DFT results

With DFT-r2SCAN, we obtain for Zr$_{5}$Mo (31$\bar{2}$) (C2/m, No. 12) a work function of 4.03 eV.
Calculations on Ca$_{4}$Nd$_{2}$Sn$_{2}$CO (110) (P4/mmm, No. 123) with DFT-r2SCAN yield a work function of 2.05 eV.
Calculations on RuOCl$_{4}$ (I4, No. 79) with r2SCAN+rVV10 yield a volume of 23.3 Å^3/atom.
Calculations on MgK2SiTe4 (#121) with an optimally tuned hybrid (PBE-based) yield a tuned short-range Fock exchange fraction α of 37.7 % and a position variance ⟨r²⟩ − ⟨r⟩² of the tuning Wannier function of 2.91 Å².
With DFT-HSE06, we obtain for Mg16Cr3S19 (R3) a calculated band gap of 1.71 eV.
With DFT-r2SCAN, we obtain for AgAuCdGeTe4 (I-4) a ρ$_{calc}$ of 6.50 g/cm³, an energy above the convex hull of competing phases of 35 meV per atom, a cohesive energy (E$_{coh}$) of 2.72 eV per atom and a DOS at E$_{F}$ of 0.01 per eV per atom.
With DFT-HSE06, we obtain for SrCaPbSe$_{3}$ (I4mm, No. 107) a calculated minimum vertical gap between the valence and conduction bands of 1.71 eV.
Calculations on Al$_{5}$C$_{3}$O (P6$_{3}$mc, No. 186) with DFT-r2SCAN yield a total magnetic moment per atom of 0.00 μB per atom.